compound, space group, method, density ρ [g/cm3], signed distance to the hull of all other phases (positive above) [meV per atom], cohesive energy [eV atom⁻¹]
Ba5BiIr4O18, P1, r2SCAN, 7.43, 32, 5.04